DFT results

Compound, Symmetry, System, Method, Remark, Bulk modulus [GPa]
BaNbB₄, "P6/mmm, hexagonal", using the CaNbB₄ cell parameters, PET-OMat-S (machine-learned potential), -, 250
Nb₅Cr₂, "R-3m, rhombohedral", -, PET-OMat-S (machine-learned potential), -, 182
CsKInBi, "R3m, rhombohedral", -, PET-OMAD-S (machine-learned potential), -, 9
EuPt4Ag, F-43m, -, PET-OMat-S (machine-learned potential), not the ground state, 143
Hf₃AlP, "Cmcm, orthorhombic", -, r²SCAN, -, 127
Cs₂LiRhF₆, "P-3m1, trigonal", -, LDA+U, -, 42
ruthenium monosilicide, "P4/nmm, tetragonal", -, PBEsol, -, 225
FrCrSe2, R-3m, -, HSE06, -, 45